Calculated properties

AuCu$_4$Er in F-43m was studied in r²SCAN, where its lightness (L*) equals 75, its CIE 1976 a* coordinate equals -7, its color parameter b* equals -7 and its C*$_{ab}$ equals 10.

Within r2SCAN+rVV10 shifted to the HSE06 gap, Cd(CH4N2S)2(SCN)2·2H2O in P-1 is found to have a refractive index for 589 nm light polarised at an angle of 27° to the b-axis of 1.69, a RI at 589 nm (36° from the c axis) of 1.83 and a refractive index at 589 nm for light polarized at 28° to a of 2.09.